First-principles data

r2SCAN gives H-for-O substitution in a monoclinic HfO<sub>2</sub>(010) stack with TiN(001) electrodes on both sides and 3.7 extra O per nm² (site in the monoclinic-phase HfO<sub>2</sub> film with 3 Hf bonds, 10.0 Å from the electrode's outermost plane at interface 1, 9.4×10¹³ cm⁻²) (remark: one site in one model; includes a wider rearrangement of the stack; not checked against measurements) an E<sub>form</sub> (E<sub>F</sub> = electrode Fermi level, μ referenced to molecular H<sub>2</sub> and O<sub>2</sub>) of 4.73 eV.